Calculated properties

At the HSE06 level, Zr₃Sc₄O₁₂ (P1̄, #2) shows a theoretical minimum direct band gap of 5.87 eV and a theoretical band gap with SOC of 5.82 eV.